Computed values

With r²SCAN on a learned potential's geometries, we obtain for an added hydrogen atom in amorphous TaN (averaged over structural models) (remark: a learned potential made the glass; too high, as those sites weren't relaxed in DFT) a median energy of its other sites above the most stable of 1.36 eV.
With r²SCAN on a learned potential's geometries, we obtain for an extra C atom in amorphous Ti42Si8N50 (mean over cells) (remark: a learned potential made the glass; too high, as those sites weren't relaxed in DFT) a median energy of its other sites above the most stable of 3.25 eV.
With r²SCAN on a learned potential's geometries, we obtain for an added boron atom in amorphous MoN (averaged over structural models) (remark: a learned potential made the glass; too high, as those sites weren't relaxed in DFT) a median energy of its other sites above the most stable of 2.85 eV.
Calculations on an added hydrogen atom in amorphous WSi2 (averaged over structural models) with r²SCAN on a learned potential's geometries (remark: a learned potential made the glass; too high, as those sites weren't relaxed in DFT) yield a median energy of its other sites above the most stable of 0.90 eV.